DFT results

crystal; system; method; remark; isotropic ⁶⁹Ga hyperfine coupling a [MHz]; axial ⁶⁹Ga hyperfine coupling b (A∥ = a + 2b) [MHz]
wurtzite GaN; Ca–Sc defect pair (Ca_{Ga}–Sc_{Ga}), charge +1, spin 1, about Cs symmetry, nucleus: Ga with 4 N at 1.93 to 1.96 Å, 1.96 Å from the atom with the most spin, mean of 2 alike; HSE06 hybrid DFT; the isotropic part lacks core polarization; -50.1; 0.96